Calculated properties

Crystal & Space group & System & measured & Functional & Remark & Total magnetic moment per atom [μ_B/atom] \\
\hline
FeInRh2 & P4/mmm, No. 123 & -4.5% uniaxial strain along [100] & - & AM05 & - & 1.06 \\
F6NaOs & R-3m, No. 166 & - & - & vdW-DF-C09 & - & 0.38 \\
Co4NiPt & P6/mmm, No. 191 & at 6 GPa & - & LDA & - & 1.30 \\
Ca2CoPt3 & C2/m, No. 12 & - & - & PBEsol & - & 0.00 \\
BiFe2O8Sb & Immm, No. 71 & - & - & LDA+U & not the ground state & 0.83 \\
CuCrO2 (cuprous chromite) & Cmcm, No. 63 & +3% uniaxial strain along [100], other dimensions held & - & optPBE-vdW & - & 0.00 \\
FePt5 & Cmmm & - & - & LDA & - & 0.73 \\
SrCu3O4 & Cmmm & - & - & TM & - & 0.12 \\
Rb2LiMoF6 & Fm-3m & on the lattice of K2LiMoF6 & - & HISS & - & 0.30 \\
Co3Ge2Pt & P4mm, No. 99 & - & - & HSE06 & - & 0.85 \\
L12 PtNi3 & Pm-3m & +0.5% biaxial strain in the (001) plane & unstrained PtNi3 (Cu3Au type (L1_2), ordered, Pm-3m): saturation moment per atom 0.38 μB (annealed, ordered; extrapolated to 0 K) & LDA & - & 0.57 \\
As2BaCrNi & I-4m2, No. 119 & at 16 GPa & - & PBEsol+SOC & - & 0.36 \\